DFT results

When NaLiFe2P2 [P4mm, no. 99] is calculated with r²SCAN, the density of states within about 0.4 eV of the Fermi energy is 0.528 states/eV per atom.
When La2Ni2SbP [P-6m2, no. 187] is calculated with TASK, the density of states within about 0.4 eV of the Fermi energy is 0.437 states/eV per atom.
We ran r²SCAN on LaY2Li2Ag [I4mm, no. 107] and found that its density of states within about 0.4 eV of the Fermi energy is 1.000 states/eV per atom and its alloy formation enthalpy from the P4/mmm parent compounds LaY2Ag3 and LaY2Li3 is -17.95 meV per atom.
When Mn_{Pd} in PdTe5 [P2/m, no. 10] (substitution level 1/4) is calculated with HSEsol, the density of states within about 0.4 eV of the Fermi energy is 0.320 states/eV per atom, the spin polarisation of the electronic states near the Fermi level is 12.59 %, the total magnetic moment per cell is 3.905 Bohr magnetons and the largest atomic spin magnetic moment is 4.316 Bohr magnetons.
When As_{Se} (site 4 of 5) in Pt5SSe5Te4 [P3m1, no. 156] (substitution level 1/15) is calculated with rVV10, the density of states within about 0.4 eV of the Fermi energy is 0.375 states/eV per atom.
When a neutral Cu vacancy in Cu3Al [P63/mmc] (24-atom cell) is calculated with HISS (remark: doubtful), the density of states within about 0.4 eV of the Fermi energy is 0.246 states/eV per atom.
We ran r²SCAN on neutral Mg_{Ga} in Mg2Co3Ga [R-3m, no. 166] (calculated in a cell of 24 atoms) and found that its density of states within about 0.4 eV of the Fermi energy is 0.461 states/eV per atom, its spin polarisation of the electronic states near the Fermi level is -26.82 %, its total magnetic moment per cell is 16.42 Bohr magnetons and its largest atomic spin magnetic moment is 1.594 Bohr magnetons.
We ran HSE06 on Hf_{Ti} in TiPt5P [P4/mmm, no. 123] (substitution level 1/4) and found that its density of states within about 0.4 eV of the Fermi energy is 0.376 states/eV per atom.